| crystal | symmetry | system | functional | remark | result |
|---|---|---|---|---|---|
| pre-reaction complex of the gas-phase ligand exchange RhCl3 + BBr3 → RhBrCl2 + BBr2Cl | - | multiplicity = 1 | PW6B95-D3(BJ)//ωB97X-D3(BJ) | not checked against measurements; a ground state's spin is unsure | enthalpy at 298 K relative to the separated reactants -68.0 kJ/mol |
| diamond cubic elemental silicon | - | Cr interstitial defect neighboring a substitutional Sn impurity (Cr_i–Sn_Si), charge +1, spin 5/2, about C2v symmetry, nucleus: Si with 4 Si at 2.34 to 2.36 Å, 4.54 Å from the atom with the most spin, mean of 4 alike | DD-PBE0 on HSE06 geometries | - | net spin on the atom (in its Voronoi cell) 0.011 electrons |
| Rh(EtCp)(cod) adsorbed on Rh(211) precovered with 7.3 CO per nm² | - | 1.78 nm² cell, cod: 1,5-cyclooctadiene | rev-vdW-DF2 | this method missed its lab check on clean surfaces | adsorption energy (negative if bound) -2.05 eV |
| a-In-Zn-O (cation ratio In:Zn = 1:1) | - | H atom (neighbours Zn at 1.68 Å (which has 3 O), In at 2.04 Å (5 O); nearest O at 2.72 and 2.87 Å) at an O vacancy holding one H (charge 0; as H on metal; the missing O was bonded to 2 In and 1 Zn; nearest metals Zn at 1.9 Å, In at 2.1 Å, In at 2.9 Å, In at 3.2 Å and In at 3.4 Å) | LAK on r2SCAN geometries | a learned potential made the glass; it may ionize in a larger cell; this form is never the stable one in HSE06 | net s spin on the atom (in its PAW sphere) 0.013 electrons |
| amorphous oxide with a metal composition of In:Ga:Zn = 1:4:1 | - | O atom (bonded to 2 In and 1 Zn; 3.84 Å from the defect) at an O vacancy holding one H (charge -1; as H on metal; the missing O was bonded to 2 Ga and 1 Zn; nearest metals Zn at 1.6 Å, Ga at 1.7 Å, Ga at 1.9 Å, Ga at 3.2 Å and Ga at 3.2 Å) | HSE06 on r2SCAN geometries | such values missed their lab check; a learned potential made the glass; metals trap two of the electrons, and in HSE06 such forms are almost never as stable as charge +1 | quadrupole coupling C_Q of ¹⁷O 5.89 MHz |
| vanadium aluminium carbide | P6_3/mmc | MAX phase, [10-10] uniaxial tension, transverse stresses relaxed | RPBE | - | true tensile stress (at 30% tensile strain) 27.6 GPa; true tensile stress (at 32.5% tensile strain) 27.2 GPa |
| gaseous MoOF4 | - | name: tetrafluorooxomolybdenum | binary-encounter-Bethe (BEB) theory on G0W0 levels//ωB97X-D3(BJ) | not checked against measurements | electron-impact ionization rate coefficient (Maxwellian electrons, kT = 2 eV) 2.4e-17 m³/s; electron-impact ionization rate coefficient (Maxwellian electrons, kT = 3 eV) 4.3e-16 m³/s; electron-impact ionization rate coefficient (Maxwellian electrons, kT = 5 eV) 5.1e-15 m³/s; electron-impact ionization rate coefficient (Maxwellian electrons, kT = 10 eV) 4.1e-14 m³/s |
| Si–O bond-breaking reaction of the OH⁻ anion with the silylated oxide or low-κ film model cluster Si(CH2Cl)(CH3)2-OSiH3 in water | - | 3 additional explicit H₂O, etchant at 1 mol L⁻¹, associative reaction path | ωB97M-V/SMD//B3LYP-D4 | this method missed its lab check | gas-phase electronic part of the Gibbs energy barrier at 25 °C -76.2 kJ/mol; continuum solvation part of the Gibbs energy barrier at 25 °C 70.3 kJ/mol; zero-point part of the Gibbs energy barrier at 25 °C 11.4 kJ/mol; thermal enthalpy part of the Gibbs energy barrier at 25 °C -3.1 kJ/mol; entropic (-TΔS) part of the Gibbs energy barrier at 25 °C 61.2 kJ/mol |
| h-boron nitride | P6_3/mmc | O substitutional on N neighboring a B-on-N antisite (ON–BN), at the measured lattice, charge -1, atom: O with 3 B at 1.44 to 1.59 Å, part of the defect | PBEsol ΔSCF on r2SCAN geometries | such values missed their lab check | core-level O 1s binding-energy shift (relative to O on N's site at charge +1) -2.49 eV |
| adsorbate-free Mo(110) | - | band of the umbrella of CH3 bonded to Si (one mode per cell) at the reacting site before the step Cl* + SiMe3* → SiMe3Cl (earlier: SiMe3Cl dissociates at its bond to Cl), slab model with a cell area of 1.1 nm² | rev-vdW-DF2 | such values missed their lab check in r2SCAN+rVV10 | harmonic wavenumber 1209 cm-1 |
| α-quartz silicon(IV) oxide | - | Os substitutional on Si (OsSi), charge +2, spin 1, about C2 symmetry, nucleus: O with 2 Si at 1.58 to 1.63 Å, 4.1 Å from the atom with the most spin, mean of 2 alike | hybrid DFT (HSE06) | the ground state is unsure | principal ¹⁷O hyperfine value (smallest in size) -0.31 MHz; principal ¹⁷O hyperfine value (middle in size) -0.48 MHz; principal ¹⁷O hyperfine value (largest in size) -1.74 MHz; core-polarization part of the isotropic ¹⁷O hyperfine coupling 0.23 MHz |
| β-trisilicon tetranitride | P6_3/m | Ti substitutional on Si neighboring a Si-on-N antisite (TiSi–SiN), charge 0, spin 1/2, on the N site with 3 Si at a mean 1.73 Å, about Cs symmetry, nucleus: Si with 3 N at 1.78 to 1.79 Å, 2.5 Å from the atom with the most spin | PBEsol on HSE06 geometries | - | net spin on the atom (in its Voronoi cell) -0.014 electrons |
| alpha-aluminum(III) oxide | - | N substitutional on O neighboring a Mg substitutional on Al (NO–MgAl), charge -1, spin 1/2, about C1 symmetry, nucleus: Al with 1 N at 1.88 Å and 5 O at 1.88 to 1.97 Å, 1.88 Å from the atom with the most spin | DD-PBE0 on HSE06 geometries | - | quadrupole coupling eQVzz/h of ²⁷Al -5.88 MHz; net spin on the atom (in its Voronoi cell) 0.003 electrons |
| amorphous oxide with a metal composition of In:Ga:Zn = 10:1:1 | - | O atom (bonded to 3 In and 1 Zn at 2.03 to 2.23 Å), quenched sample no. 5, free of defects | r2SCAN with semicore states | such values missed their lab check; a learned potential made the glass; the sign means little, as η is near 1 | quadrupole coupling C_Q of ¹⁷O 2.60 MHz |
| 1T-SnSe2 (monolayer, free-standing), defect: Pd adatom | - | - | hybrid DFT (HSE06) | the adatom has sunk in, nearly as a split interstitial; not checked against measurements | binding energy of the free neutral atom to the sheet (positive if bound) 2.95 eV |
| amorphous HfO2 with 6.7 OH per nm² | - | Hf atom (in Cl2Hf; bonded to 2 Cl, and to 4 O of the surface) of the adsorbed product of the step O-H* + O-HfCl3* → (O)2HfCl2* + HCl (earlier: HfCl4 binds at O-H and loses Cl as HCl), coverage 0.84 per nm² | PBEsol ΔSCF on r2SCAN+rVV10 geometries | its lab check passed, but had no case like this; one small patch, and a learned potential made the glass; its calibration, in a metal, may not carry over; the product may have lower forms; less sure for a transition metal in a compound | core-level Hf 4f7/2 binding energy (from the vacuum level of the adsorbate-free surface, calibrated to one measured line) 20.64 eV |